First-principles data

B-doped Σ3 (110) twist grain boundary of bcc W, 1.17 at/nm² of solute | PBEsol (remark: the same calculation in r2SCAN missed its lab check) | solute segregation energy from its most stable site in bulk W to the most favourable segregation site (negative for exothermic segregation): -1.58 eV